DFT results

orthorhombic GaAlVO4 (gallium aluminum vanadium oxide) (space group Imma, #74) | r2SCAN+U | calculated band gap 0.58 eV
orthorhombic GdInO2 (gadolinium indium oxide) (space group Pmmn, #59) | r2SCAN meta-GGA | calculated band gap 0.00 eV
tetragonal CdFe2S4 (cadmium iron sulfide) (space group I-42m, #121) | HSE06 hybrid DFT | calculated band gap 1.74 eV
triclinic AcS2 (actinium sulfide) (space group P-1, #2), start: r²SCAN | GW (G0W0 from r2SCAN) | calculated band gap 1.77 eV
YBO3 (space group P21) | HSE06 hybrid DFT | calculated band gap 6.49 eV
monoclinic LiTi(HF2)F4 (space group C2/c, #15) | HSEsol | calculated band gap 6.89 eV
triclinic Ga2NbO5 (gallium niobium oxide) (space group P-1, #2) | HSE06 hybrid DFT | calculated band gap 0.00 eV
monoclinic scandium arsenate (ScAsO4) (space group P2/c, #13) | DD-r2SCANH with spin-orbit coupling | calculated band gap 5.54 eV